Simulation summary

| Crystal | Symmetry | Method | Result |
|---|---|---|---|
| LiPuAg2Sb2 | P-3m1 | r2SCAN | sizes of spin moments (with spin-orbit coupling, Pu) 4.94 μB |
| Bi2OsO6 | P-1 | r2SCAN | sizes of spin moments (with spin-orbit coupling, Os) 0.37 μB |
| RhPt2Au | P4/mmm, tetragonal | r2SCAN | sizes of spin moments (with spin-orbit coupling, Rh) 1.02 μB; sizes of spin moments (with spin-orbit coupling, Pt) 0.32 μB; net spin moment (with spin-orbit coupling) 1.61 μB per formula unit |
| Ag2PbNpI8 | P-1, triclinic | r2SCAN+U | sizes of spin moments (with spin-orbit coupling, Np) 3.06 μB |